Computed values

Within DFT (LDA), MoVSe4 [P-6m2] (biaxially strained by -1.5% in the (0001) plane) is found to have a highest spin moment of any atom of 0.640 μ_B.